Simulation summary

formula	symmetry	method	E_form [eV atom⁻¹]
Ag3Sb4S8	C2/m	r²SCAN	-0.2
Co6Sn5B2	P-62m, hexagonal	r²SCAN	0.0
Fe3Ni13	Amm2, orthorhombic	r²SCAN	0.0
LaSF	P-6m2, hexagonal	r²SCAN	-3.4
Li(H2Se)(SeH)	C2/m, monoclinic	r2SCAN+rVV10	-0.3
Pd2Pt2Cu	R-3m, rhombohedral	r²SCAN	0.0
Cs4Y3USe8	R-3m, rhombohedral	r2SCAN+rVV10	-1.9
Sc5Ir4Ag	P4/mmm, tetragonal	r²SCAN	-1.0
Ca2CrVO6	P21/c	r2SCAN+U	-2.9
CePdI6	P-31m, trigonal	r2SCAN+rVV10	-0.9
K3IrBr6	P2_1/c, monoclinic	r2SCAN+rVV10	-1.3
CaMg3Ag2	P6_3/mmc, hexagonal	r²SCAN	-0.2